Computed values

With vdW-DF3-opt2, we obtain for Co2Al2Si [P-3m1] (uniaxial strain ∥ [0001]: -1%) a density of states within about 0.2 eV of the Fermi level of 0.604 states/eV per atom, an energy relative to the unstrained cell of 1.162 meV/atom and a uniaxial stress, positive in tension of -2.705 GPa.